V_C near the interface of SiO2 on the polar faces of 4H-SiC, model 3, distance 3.2 Å into the 4H-SiC layer from interface 2, 4H-SiC C-face (000-1) / SiO2, site with 4 bonds to Si / TASK (remark: one site in one model; includes a wider rearrangement of the stack; the carrier is trapped on other atoms nearby; involves a charge that breaks a bond of the interface's own; the same calculation in HSE06 missed its lab check) / defect effective U parameter centered on charge state -1: -0.20 eV